Calculated properties

At the HSE06@PBE level, the (11-20) CaMg2Bi2 surface (space group P-3m1) (9.5 Å thick film) shows an ionization energy of 4.30 eV.